| compound | symmetry | case | theory | remark | result |
|---|---|---|---|---|---|
| NbTaC$_{2}$ | R$\bar{3}$m, No. 166 | - | SCAN | - | mean density of states in a window of roughly ±0.2 eV centred on E$_{F}$ 0.323 states/eV per atom; average band velocity magnitude at E$_{F}$ 7.959 10⁵ m/s |
| alpha-WSi$_{2}$ | - | - | DFT-r2SCAN | doubtful | mean density of states in a window of roughly ±0.2 eV centred on E$_{F}$ 0.067 states/eV per atom |
| RuCoNi | Cm | +1.2% biaxial strain in the (100) plane | DFT-PBEsol | - | mean density of states in a window of roughly ±0.2 eV centred on E$_{F}$ 1.337 states/eV per atom; spin polarization near the Fermi level -13.69 %; highest spin moment of any atom 1.399 Bohr magnetons; E(ε) − E(0) 3.500 meV per atom; average of the two in-plane principal stresses (tension taken as positive) 4.017 GPa |
| NiCoSi$_{2}$ | Pmc2$_{1}$, No. 26 | biaxially strained by +3% in the (010) plane, cell otherwise fixed | DFT-PBEsol | - | mean density of states in a window of roughly ±0.2 eV centred on E$_{F}$ 0.386 states/eV per atom |
| NbW$_{4}$ | R$\bar{3}$m, No. 166 | - | AM05 | - | mean density of states in a window of roughly ±0.2 eV centred on E$_{F}$ 0.388 states/eV per atom |
| HfWTa2Si4 | Pm | - | WC | - | mean density of states in a window of roughly ±0.2 eV centred on E$_{F}$ 0.484 states/eV per atom |
| Pd$_{3}$Pt$_{2}$Ge$_{2}$Si$_{3}$ | P3m1, No. 156 | pressurized to 10 GPa | LAK | - | mean density of states in a window of roughly ±0.2 eV centred on E$_{F}$ 0.373 states/eV per atom |
| MnP-type ZrTe | - | ε_[100] = +1%, uniaxial | DFT-PBE | - | mean density of states in a window of roughly ±0.2 eV centred on E$_{F}$ 0.398 states/eV per atom; E(ε) − E(0) 0.388 meV per atom; applied uniaxial stress (σ > 0 for tension) 0.620 GPa |
| Ru2MnSn | Fm-3m | - | DFT-PBEsol | not the ground state | mean density of states in a window of roughly ±0.2 eV centred on E$_{F}$ 0.750 states/eV per atom; average band velocity magnitude at E$_{F}$ 2.760 10⁵ m/s; spin polarization near the Fermi level 90.19 %; G$_{H}$ 98.31 GPa; Young's modulus (Voigt–Reuss–Hill average) 257.2 GPa; elastic stiffness c11 311.6 GPa |
| L12 Ni$_{3}$Pd | - | - | DFT-PBEsol | - | mean density of states in a window of roughly ±0.2 eV centred on E$_{F}$ 1.638 states/eV per atom; average band velocity magnitude at E$_{F}$ 2.604 10⁵ m/s; spin polarization near the Fermi level -76.92 %; G$_{H}$ 95.75 GPa; Young's modulus (Voigt–Reuss–Hill average) 250.3 GPa; elastic stiffness c11 298.6 GPa |
| HfN | P63/mmc | - | DFT (LDA) | - | mean density of states in a window of roughly ±0.2 eV centred on E$_{F}$ 0.368 states/eV per atom; average band velocity magnitude at E$_{F}$ 4.973 10⁵ m/s; total energy with respect to the NaCl-type structure 381.2 meV per atom |
| Ni$_{2}$CoMn | F$\bar{4}$3m, No. 216 | - | LDA (VWN) | - | mean density of states in a window of roughly ±0.2 eV centred on E$_{F}$ 1.865 states/eV per atom; average band velocity magnitude at E$_{F}$ 1.389 10⁵ m/s; spin polarization near the Fermi level -23.30 %; highest spin moment of any atom 2.602 Bohr magnetons |